CaGe(BO3)2 (C2/c) / DFT-r2SCAN / C44 65.1 GPa / C55 71.6 GPa / C66 113 GPa / C15 51.5 GPa / C25 20.5 GPa / C35 21.0 GPa
LuAgSn (P63mc) / DFT-r2SCAN / C11 149 GPa / C12 77.6 GPa / C13 41.9 GPa / C33 123 GPa / C44 51.6 GPa